GaZr4Si7 (Imm2); DFT (r2SCAN); G 99 GPa; elastic modulus (E) 237 GPa
PtBaSi3 (I4mm); DFT (r2SCAN); formation energy from the elements -0.6 eV per atom
Al2Fe6TiZr2Hf (P3m1); DFT (r2SCAN); net spin moment 0.0 μ_B/atom
HfZnAsN (Pmmn); DFT (r2SCAN); cell volume per atom 17 Å^3/atom
Fe6Ba4O12Te (I-43m); r2SCAN+U+rVV10; cell volume per atom 21 Å^3/atom
Zr2SrN3 (C2/m); a learned potential, on a structure that the potential relaxed and DFT didn't; MLIP-relaxed volume (no DFT relaxation) 13.40 Å^3/atom; formation energy from a machine-learning potential on its own relaxed structure without DFT relaxation -1.552 eV per atom; ΔE_MLIP vs. competing phases (MLIP-relaxed, not DFT-relaxed) 85 meV per atom
Ba3Sc2Te2O12 (P-6m2); DFT (r2SCAN); formation energy from the elements -2.5 eV per atom
K3CsSeS (R-3m); G0W0 from r2SCAN; calculated difference between the direct and fundamental G0W0 band gaps without excitonic effects 0.13 eV
PbTcO3 (Fd-3m); DFT (r2SCAN); calculated VBM–CBM gap 0.0 eV
AlCo3Zr2 (10-12) (P6_3/mmc); DFT (r2SCAN); surface energy 2.0 J m⁻²
Nb4Sc4Ba7RbO24 (P-43m); DFT (PBEsol); cell volume per atom 14 Å^3/atom
Y3Ni8Ge8 (I4/mmm), (101) surface, no spin; DFT (r2SCAN); surface energy 1.3 J m⁻²
Mg4Ca2P3Cl3 (P-3); hybrid DFT (HSE06); calculated smallest direct band-gap energy Eg,dir 3.57 eV; density 2.13 g cm⁻³; E_compound − E_competing phases 36 meV per atom
InPt3Ge5 (Imm2); DFT (r2SCAN); G 27 GPa; elastic modulus (E) 75 GPa
Ca2SrF6 (P-3m1); HSEsol; cell volume per atom 14 Å^3/atom
BaBON (R-3c); DD-RSH-CAM; calculated Eg (DD-RSH-CAM) 5.19 eV
YDS (P4_12_12); hybrid DFT (HSE06); net spin moment 0.0 μ_B/atom
Ta2TiSc2Si4 (Pnma); DFT (r2SCAN); density 6.84 g cm⁻³; E_compound − E_competing phases 19 meV per atom; cohesive energy 6.08 eV per atom; density of states at the Fermi level 0.48 per eV per atom
BeNa2I4 (I-42m); G0W0 from r2SCAN; one-shot GW band gap 6.49 eV
Sn2NiF6 (Pa-3), ion: F, by: vacancy, directions: 3; r2SCAN+U (on a learned potential's structures, which DFT didn't relax again where its forces were small, with any size correction from that potential's own relaxations); Em (F vacancy, 3D) 0.48 eV
Ga2GeO5 (Pnma); hybrid DFT (HSE06); calculated VBM–CBM gap 4.4 eV
Ti3O (P63/mmc), (10-12) surface; DFT (r2SCAN); surface energy 2.1 J m⁻²
Ni4YGe (Cccm); DFT (r2SCAN); cell volume per atom 14 Å^3/atom
Ti2BN (R-3m); DFT (r2SCAN); density 4.90 g cm⁻³; E_compound − E_competing phases 32 meV per atom; cohesive energy 6.52 eV per atom; density of states at the Fermi level 0.25 per eV per atom